DFT results

Within MACE-MPA-0 (machine-learned potential), the (110) face of tetragonal IrV (5.8 Å film) is found to have a surface energy of 2.83 J/m².
Within SevenNet-0 (machine-learned potential), a neutral Mg vacancy (V<sub>Mg</sub>) (site 2 of 2) in Mg<sub>3</sub>CdF<sub>8</sub> (P2/m, monoclinic) (24-atom cell, from the pure elements) is found to have a defect formation energy of 12.04 eV.